First-principles data

Compound; Symmetry; Case; Theory; Remark; Surface energy per unit area [J/m^2]
tetragonal As5HfLa4; I4, no. 79; (100) slab, film 4.7 angstroms in thickness; HSE; doubtful: it includes the strain energy of another functional's geometry; 1.06
tetragonal Ni4Sb2Y; P42/mnm, no. 136; (100) slab, film 3.7 angstroms in thickness; optB86b-vdW; doubtful: it includes the strain energy of another functional's geometry; 1.57
tetragonal CoNiPt4; P4/mmm, no. 123; (110) slab, film 7.7 angstroms in thickness; AM05; doubtful: it includes the strain energy of another functional's geometry; 2.54
monoclinic Br2Cl4Rb2Zr; C2/m, no. 12; (010) slab, film 7.2 angstroms in thickness; PET-OMAD-S+D3(BJ) (machine-learned potential); doubtful; 0.23
HoVO4; I41/a; (001) surface, 11.1 Å film; GGA-PBEsol; doubtful; 0.70
rhombohedral Rh; R-3m, no. 166; (0001) slab, film 19.6 angstroms in thickness; r²SCAN; -; 2.14
orthorhombic Sc2SeSi; Cmcm, no. 63; (001) slab, film 5.6 angstroms in thickness; LDA; doubtful: it includes the strain energy of another functional's geometry; 1.50
trigonal In2Se; P-3m1, no. 164; (10-11) slab, film 8.9 angstroms in thickness; r²SCAN; -; 0.32
hexagonal ScZn6Zr2; P6/mmm, no. 191; (10-10) slab, film 12.8 angstroms in thickness; r²SCAN; -; 1.83
Na4AgCl5; R-3m; (11-20) surface, 4.0 Å film; BLYP; doubtful: it includes the strain energy of another functional's geometry; 0.22
orthorhombic Co3Fe2Mn; Cmmm, no. 65; (010) slab, film 4.0 angstroms in thickness; GGA-PBEsol; -; 2.57
tetragonal Ir5MoV4; P4/mmm, no. 123; (110) slab, film 7.7 angstroms in thickness; PET-MAD-S 1.6 (machine-learned potential); -; 3.20